Q: What does DFT-r2SCAN give for a lead-on-gallium substitution in GaCo3Sc4 (P4/mmm, tetragonal) (1 in 4) (remark: doubtful)?
A: The ΔE_sub is 0.67 eV.

Task: estimate the DFT-r2SCAN result for a silver-on-calcium substitution in ZnCaO2 (Pnma, orthorhombic) (1 in 8).
Answer: total spin magnetic moment of the cell 1 μ_B and largest atomic spin magnetic moment 0.358 μ_B

Task: estimate the PBEsol+D3(BJ) result for ZnBaGe (P63/mmc, hexagonal).
Answer: DOS within ~0.2 eV of EF 0.290 states/eV per atom

Task: estimate the DFT-r2SCAN result for the (100) surface of Pb2CsF5 (I4/mmm, tetragonal) (4.7 Å film) (remark: doubtful: the cells may differ in a second way, such as a distortion that only some of them made, so their differences needn't come from the stated change).
Answer: E_surf 0.14 J/m2

Task: estimate the DFT-PBEsol result for a (100) film of YRu2GeSi (about 8 Å thick).
Answer: DOS within ~0.2 eV of EF 0.803 states/eV per atom

Task: estimate the r2SCAN+rVV10 result for the (10-10) surface of SnCdRb2Cl6 (R-3, rhombohedral) (4.4 Å film).
Answer: E_surf 0.18 J/m2

Q: What does DFT-PBEsol give for the (100) surface of Cu3SbTe4 (I-42m, tetragonal) (9.0 Å film) (remark: doubtful: the average over energy may be far from the value at the Fermi level itself, and can even change the other way)?
A: The DOS within ~0.2 eV of EF is 0.667 states/eV per atom.

Q: What does DFT-r2SCAN give for Ir5Ru7 (P3m1, trigonal)?
A: The a-axis lattice constant is 2.717 angstrom and the c-axis lattice parameter is 25.90 angstrom.